Q: What does r2SCAN give for the (010) facet of double perovskite IrLa$_{2}$MgO$_{6}$ (thickness t = 5.6 Å)?
A: The nearest-neighbor distance averaged over all atoms is 2.044 angstrom, the z$_{max}$ − z$_{min}$ of the slab's atomic positions is 4.766 angstrom and the smallest interatomic separation is 1.961 angstrom.

Task: estimate the v2-sregTM result for the (110) facet of AlRuVTa (space group F-43m) (thickness t = 8.7 Å).
Answer: magnetization M 0.54 Bohr magnetons per atom